With PBEsol, we obtain for ordered In₀.₅Al₀.₅Sb (Cm, #8) (-1% uniaxial strain parallel to [001]) a maximum first-shell Sb–neighbour separation r_max of 2.824 Å and an average Poisson strain of 0.315 %.